First-principles data

| formula | case | theory | remark | stacking fault energy [mJ/m²] |
|---|---|---|---|---|
| I2 stacking fault on (0001) in a random wurtzite Ga0.25Al0.75N alloy | no segregation | HSE06 on r2SCAN geometries | the same calculation in r2SCAN missed its lab check | 161 |
| (111) intrinsic SF in a zincblende In0.5Ga0.5P mixed crystal with randomly distributed alloy atoms | no segregation | PBEsol on r2SCAN geometries | the same calculation in r2SCAN missed its lab check | 22.5 |